With transition-state theory on rev-vdW-DF2//r2SCAN+rVV10, we obtain for the reaction HfCp(NMe2)3 → C11H22HfN3* + H* (by C-H scission; HfCp(NMe2)3 = (cyclopentadienyl)tris(dimethylamido)hafnium) at a full inhibitor layer of acetic acid (bound by AcOH → C2H3O2* + ½ H2; 6.7 per nm²), less one molecule per cell, on clean (111) surface of copper (1.48 nm² cell, gas at 10 Pa) (remark: not checked against measurements; an unconfirmed saddle; with estimated vibrations) an activation energy of the reaction from the adsorbed state, from the local Arrhenius slope at 250 °C of 1.09 eV, a log10(k/s⁻¹) from the adsorbed state at 250 °C of 2.2 and a lg of the reactive collision probability at the surface at 250 °C of -13.2.

With rev-vdW-DF2, we obtain for W-substituted C54-TiSi2(131) (one Ti site, 4.6 Å below the Si/Ti-terminated surface) (axes a < b < c) (remark: this method missed its lab check on pure metals) a substitutional energy of W at the Ti site (μ_W and μ_Ti from the pure solids) of 0.63 eV.

Calculations on an O atom (bonded to 1 In, 1 Ga and 1 Zn at 1.85 to 2.15 Å) in amorphous In-Ga-Zn oxide (In:Ga:Zn = 4:2:3) (defect-free, quenched sample 6) with r2SCAN meta-GGA (remark: such values missed their lab check; a learned potential made the glass) yield a C_Q(¹⁷O) of 3.79 MHz and an EFG asymmetry parameter η of 0.67.

With PBEsol on rescaled r2SCAN geometries, we obtain for a freestanding 3.04-nm-thick (110)-oriented thin film of Ni-Al compound NiAl (Pm-3m, #221) (15 atomic layers, with 8.6 F atoms/nm² adsorbed in an ordered layer on the top face, 300 K, current along [1-10]) (remark: not checked against measurements) a Sharvin conductance per unit width of 33.1 G₀/nm, a ballistic electrical conductance divided by cross-section area of 0.845 ×10¹⁵ S/m², a ballistic conductance per unit area relative to bulk of 0.820, a fraction of bulk conductivity at the same constant scattering time of 0.686 and a fraction of the adsorbate-free film's ballistic conductance along the same lattice direction of 0.931.

With HSE06 hybrid DFT, we obtain for Mo on Hf's site in monoclinic HfO2 (P21/c) (charge -3, spin 1/2, about C1 symmetry, nucleus: Hf with 7 O at 1.99 to 2.41 Å and 1 Mo at 2.74 Å, 2.74 Å from the atom with the most spin) (remark: hardly checked against measurements for such a metal; this charge is never the stable one; the isotropic part lacks core polarization) a smallest-magnitude principal value of the ¹⁷⁷Hf hyperfine tensor of -19.1 MHz, a hafnium-177 hyperfine interaction tensor eigenvalue with the middle absolute value of -19.8 MHz and a principal component of A(¹⁷⁷Hf) with the largest absolute value of -21.8 MHz.

With r2SCAN+rVV10, we obtain for antipolar orthorhombic (Pbca) Hf0.5Zr0.5O2 with Ti on 6.25% of the cation sites (clamped to the polar phase's (001) plane at +1% biaxial strain, in its own lowest orientation, one quasi-random Hf15Zr15Ti2O64 cell) a cell volume normalised by the number of cation sites of 33.24 Å^3 and an in-plane film stress, averaged over the two in-plane directions (tensile > 0) of 3.8 GPa.

Calculations on the etch step *TiCl3 + HCl(g) → *TiCl3-Cl + H (on 1 O) (HCl splitting its H-Cl bond; once the site has reacted with 3 HCl) on unmodified anatase TiO2(101) (1.16 nm² cell) with HSE06-D3(BJ)//r2SCAN+rVV10 (remark: not checked against measurements; other bonds change too; the product isn't quite the equation's) yield a ΔE from the separated reactants to the product of -1.00 eV.

Calculations on the dissociation of adsorbed SiH2N(C(CH3)(NCH(CH3)2))(CH(CH3)2) into adsorbed iPr-amd and adsorbed SiH2 on Co/Si-terminated CoSi2(110) (iPr-amd: N,N'-diisopropylacetamidinate) with harmonic transition-state theory on RPBE//rev-vdW-DF2 (remark: the barrier may be too low, as DFT didn't follow the whole path) yield a lg(k_fwd/s⁻¹) at 200 °C of 7.9, a lg(k_fwd/s⁻¹) at 300 °C of 8.8, a lg(k_fwd/s⁻¹) at 400 °C of 9.5 and a log10 of the reverse reaction rate per site in s⁻¹ at unit coverages and 300 °C of 3.8.

With PBEsol + Boltzmann transport with a constant mean free path, we obtain for Mo3Ir (Pm-3n) (r2SCAN structure) (remark: the same calculation in r2SCAN missed its lab check; the lattice has imaginary phonons at 295 K in one or more functionals; the mean Hall coefficient's sign depends on the scattering that is assumed) a weak-field ordinary Hall coefficient at 295 K of 0.633 ×10⁻¹⁰ m³/C.

With HSE06+rVV10 on r2SCAN+rVV10 geometries, we obtain for one Bi atom on free-standing pristine monolayer 1H-WS2 (remark: the same calculation in r2SCAN+rVV10 missed its lab check) a depth of the deepest binding site below the free-atom energy (positive if bound) of 0.32 eV and a transition-state energy relative to the isolated atom, for passage through the sheet of 8.20 eV.

With GGA-PBEsol, we obtain for Hf0.5Zr0.5O2 (polar orthorhombic Pca2₁) doped with Ga on 6.25% of the cation sublattice and charge-balanced by vacancies on 1.56% of O sites ((111) film at -1% biaxial strain, one quasi-random Hf15Zr15Ga2O63 cell) (remark: not checked against measurements) a mean static relative permittivity at constant strain of 26.8, a through-thickness static dielectric constant at fixed strain of 28.8, a mean high-frequency relative permittivity of 5.27, a static relative permittivity ε_r along the long axis a at constant strain of 21.1, a static dielectric constant along b at fixed strain of 26.8 and a static k value along the polar c axis at fixed strain of 32.5.

With ωB97M-V/SMD//B3LYP-D4 with 12 explicit outer waters, we obtain for the aqueous species Sn(C6H5N3)(H2O)3²⁺ (seesaw, singlet, ligand bound by 1 ring N, protonated at ring N; ligand, in any protonation state: benzotriazole) a combined IAO charge of all outer-sphere H2O molecules of 0.52 e.

With rev-vdW-DF2, we obtain for NMe3 adsorbed on Ru(0001), with a quarter layer of O in hcp hollows (2×2) (coverage 0.99 per nm², intact) a shortest N-Ru bond length between adsorbate and surface of 2.43 angstrom.

Calculations on the aqueous cleavage of the Si-O bond of SiF3-OSiH3 (a cluster model of SiO2) by water (helped by NH4⁺) (3 further explicit waters, etchant at 1 mol/L, associative path) with ωB97M-V/SMD//B3LYP-D4 (remark: this method missed its lab check) yield a ΔG of the reactant complex vs. separated reactants (25 °C) of 28.2 kJ/mol, a G(TS1) − G(separated reactants) for Si–O formation at 25 °C of 35.4 kJ/mol, a ΔG(INT1, adduct) at 25 °C relative to separated reactants of 15.7 kJ/mol, a free energy of the hydrogen-transfer transition state TS2 with respect to the isolated reactants at 25 °C of 19.7 kJ/mol, a G_rel of intermediate 2 (adduct, 25 °C, reference: reactants at infinite separation) of 18.2 kJ/mol and a TS3 free energy referenced to the free reactants (H transfer, 25 °C) of 42.0 kJ/mol.

Calculations on an In atom (bonded to 5 O; to 6 O without the defect; 2.48 Å from the defect) at an O vacancy (charge +2; the missing O was bonded to 2 In and 1 Ga; nearest metals In at 2.5 Å, In at 2.6 Å, Ga at 2.6 Å, Ga at 3.2 Å and Zn at 3.2 Å) in melt-quenched amorphous InGaZnO4 (quench rate 3 K/ps) with r2SCAN meta-GGA (remark: such values missed their lab check, which had only other elements; a learned potential made the glass) yield a ¹¹⁵In quadrupolar coupling constant C_Q of -254 MHz and an EFG asymmetry parameter η of 0.40.

Calculations on one CO molecule in porous organosilicate glass (SiCOH) with two methyl groups to three Si (modelled as Si27C18O45H54) (at one cell's lowest site, centred 3.03 Å from the nearest atom of the undisturbed glass, closest contact O to H 2.77 Å) with rev-vdW-DF2 on r2SCAN+rVV10 geometries (remark: not checked against measurements; the glass is a bond-switching model) yield a solution energy E_sol (gas-phase reference, negative = bound) of -0.27 eV.